Simulation summary

* an O vacancy near the interface of SiO2 on the polar faces of 4H-SiC, 5.3 Å into the amorphous SiO2 from interface 2, the C face, (000-1), of 4H-SiC against SiO2, at a site bonded to 2 Si: hybrid DFT (HSE06) (remark: one site in one model) total spin magnetisation in charge state +1 1 μB, R_min(Si-Si) across the vacancy (charge +1) 5.40 angstrom, maximum Hirshfeld spin moment on a single atom (Si), charge state +1 0.66 μB
* oxygen vacancy with incorporated sulfur near the interface of amorphous SiO2 on amorphous InGaZnO4, model 2, 0.5 Å into the amorphous InGaZnO4 from interface 2: hybrid DFT (HSE06) (remark: one site in one model) total spin magnetisation in charge state +1 1 μB, shortest bond distance from the S atom, to a neighbouring Si, charge state +1 2.109 angstrom, q_IAO(S), charge state +1 -0.11 e, maximum Hirshfeld spin moment on a single atom (S), charge state +1 0.61 μB
* V_Ga + 2H complex near the amorphous HfO2/amorphous InGa3Zn2O8 interface, 3.0 Å into the amorphous InGa3Zn2O8 from interface 1: hybrid DFT (HSE06) (remark: one site in one model) total spin magnetisation in charge state -1 0.00 μB
* oxygen vacancy near the a-ZrO2/a-Al2O3 interface, 5.4 Å into the amorphous ZrO2 from interface 1, at a site bonded to 3 Zr: hybrid DFT (HSE06) (remark: one site in one model) total spin magnetisation in charge state +1 1 μB, R_min(Zr-Zr) across the vacancy (charge +1) 3.46 angstrom, maximum Hirshfeld spin moment on a single atom (Zr), charge state +1 0.33 μB
* Si on an outer site of N in free-standing monolayer WSi2N4: hybrid DFT (HSE06) (remark: a carrier spreads over the cell; such sites, shapes and spins missed their lab check) total spin magnetization for charge state 0 1 μB
* an N vacancy near the interface of pseudomorphic Al0.25Ga0.75N on GaN(0001), 1.0 Å into the Al0.25Ga0.75N from interface 1, the Ga face, (0001), of GaN against Al0.25Ga0.75N, at a site bonded to 4 Ga: hybrid DFT (HSE06) (remark: one site in one model) total spin magnetisation in charge state +3 0.00 μB, R_min(Ga-Ga) across the vacancy (charge +3) 3.86 angstrom
* O vacancy close to the interface between SiO2 and the underlying Si3N4, 4.1 Å into the amorphous SiO2 from interface 2, at a site bonded to 2 Si: hybrid DFT (HSE06) (remark: one site in one model) total spin magnetisation in charge state -2 0.00 μB, R_min(Si-Si) across the vacancy (charge -2) 4.47 angstrom
* hafnium interstitial near the interface between monoclinic HfO2(001) and amorphous SiO2, 1.1 Å into the amorphous SiO2 from interface 2, bonded to 5 O at charge +4, bonded to 6 O at charge -2: hybrid DFT (HSE06) (remark: one site in one model; the defect moves or rebonds away from this site) total spin magnetisation in charge state -2 0.00 μB, shortest bond distance from the Hf atom, to a neighbouring O, charge state -2 1.92 angstrom, q_IAO(Hf), charge state -2 1.56 e